Computed values

Within r2SCAN, BaMgSn in P4/nmm is found to have a ΔEf of -0.70 eV/atom. PdPtBr4 in #15 was studied in r2SCAN+rVV10, where its ΔEf equals -0.35 eV/atom. Within r2SCAN, K2Li3In3O7 in #157 is found to have a ΔEf of -1.82 eV/atom. Within r2SCAN+U, sodium manganate in #227 is found to have a ΔEf of -1.57 eV/atom. Measurements on Na2MnO4 (phase not stated) find a formation enthalpy of -1156 kJ/mol (298 K). Ag2TcI2Cl4 in I4/mmm was studied in r2SCAN+rVV10, where its ΔEf equals -0.57 eV/atom. YRe3B2 in #191 was studied in r2SCAN, where its ΔEf equals -0.21 eV/atom. CuNiF5 in #15 was studied in r2SCAN+U, where its ΔEf equals -1.89 eV/atom. mercury(II) bromide iodide in #36 was studied in r2SCAN+rVV10, where its ΔEf equals -0.43 eV/atom. Within r2SCAN, copper silver selenide in #12 is found to have a ΔEf of -0.14 eV/atom. CaZrO2 in #194 was studied in PBE, where its ΔEf equals -2.71 eV/atom. Within r2SCAN, VWC2 in #156 is found to have a ΔEf of -0.34 eV/atom. Within r2SCAN, Li2MnAgP2 in P-4m2 is found to have a ΔEf of -0.51 eV/atom. Within PBE, KLaO2 in #194 is found to have a ΔEf of -2.62 eV/atom. Tl2MgO4 in Fd-3m was studied in HSE06, where its ΔEf equals -1.14 eV/atom. CaMgBeP2 in #156 was studied in r2SCAN, where its ΔEf equals -0.90 eV/atom. Cs2AgP in #63 was studied in PBE, where its ΔEf equals -0.32 eV/atom.